{"formula": "AlInZn2O5", "sg": "P63/mmc", "xc": "r2SCAN+rVV10", "orientationally averaged effective hole mass (harmonic average) [m_0]": 1.298}